First-principles data

GFN1-xTB (tight binding) run on orthorhombic ordered Sn0.125Si0.375Ge0.5 (space group Amm2, no. 38), strained +1.2% in shear between [100] and [001] finished: energy difference ΔE with respect to the unstrained lattice = 0.384 meV per atom, shear component of the stress tensor = 0.424 GPa
CHGNet 0.3.0 (machine-learned potential) run on monoclinic VTa3O8 (space group P2/m, no. 10), (001) biaxial strain, ε = -2% finished: energy difference ΔE with respect to the unstrained lattice = 3.121 meV per atom, avg. in-plane stress (+ = tension) = -2.028 GPa
PET-MAD-S 1.6 (machine-learned potential) run on Hf2Ti3N5 (space group R-3m), +2% biaxial strain in the (0001) plane, other dimensions held finished: energy difference ΔE with respect to the unstrained lattice = 13.52 meV per atom, avg. in-plane stress (+ = tension) = 9.909 GPa
DFT-r2SCAN run on hexagonal BeZrSi (space group P6_3/mmc, no. 194), (10-10) biaxial strain, ε = -0.75% finished: energy difference ΔE with respect to the unstrained lattice = 1.567 meV per atom, avg. in-plane stress (+ = tension) = -2.398 GPa
SevenNet-0 (machine-learned potential) run on orthorhombic ordered TaGa0.5Al0.5 (space group Pmmm, no. 47), (001) biaxial strain, ε = -0.75% (remark: doubtful: it relaxed to a cell whose proportions differ from the given one's by over 8%) finished: energy difference ΔE with respect to the unstrained lattice = 0.617 meV per atom, avg. in-plane stress (+ = tension) = -0.750 GPa
DFT-PBE run on monoclinic MoW2Si6 (space group C2/m, no. 12), +2.4% strain applied along the [001] axis finished: energy difference ΔE with respect to the unstrained lattice = 8.556 meV per atom, uniaxial stress (tension positive) = 8.315 GPa
Stillinger-Weber (force field) run on CdHg2ZnTe4 (space group Pmm2), +2.4% uniaxial strain along [001], other dimensions held finished: energy difference ΔE with respect to the unstrained lattice = 3.586 meV per atom, uniaxial stress (tension positive) = 1.463 GPa
MACE-MPA-0 (machine-learned potential) run on tetragonal ordered Zr0.2Ti0.8N (space group I4/m, no. 87), +2% (001) biaxial strain, out-of-plane dimension fixed finished: energy difference ΔE with respect to the unstrained lattice = 14.10 meV per atom, avg. in-plane stress (+ = tension) = 10.39 GPa